Simulation summary

When orthorhombic InAl2As3 (Cmc2_1) is calculated with HSE, the calculated min. direct gap is 2.08 eV and the calculated band gap including spin-orbit coupling is 1.97 eV. We ran r²SCAN on trigonal Pt2Nb4N3 (P-3m1) and found that its G is 89 GPa and its E is 242 GPa. When rhombohedral Li2Hf3N4(0001) (R-3m) is calculated with GGA-PBEsol, the E_vac − EF is 2.62 eV. We ran r²SCAN on AgCr2F7 (C2/c) and found that its magnetization M is 0.00 μ_B/atom. When cubic Cu3Sn2Si3P6 (I-43m) is calculated with HSE, the calculated E_gap is 0.53 eV. We ran r²SCAN on orthorhombic Pt3InGa5 (Imm2) and found that its cell volume per atom is 18.2 Å³/atom. We ran GGA-PBEsol on LiZr3NiPt2AlSn2 (Imm2) and found that its G is 73 GPa and its E is 186 GPa. When tetragonal Ni2Sn5(105) (I4/mmm) is calculated with r²SCAN, the ΔE_H* (r2SCAN) is 0.03 eV.